Formula  Symmetry  Method  Remark  Energy relative to the composition-weighted average of LiRhS2 and CuRhS2 in their P-3m1 forms [meV/atom]
Li2CuRh3S6  No. 148  PET-OMat-S (machine-learned potential)  doubtful: the cell and its end members may not have kept one structure  0.745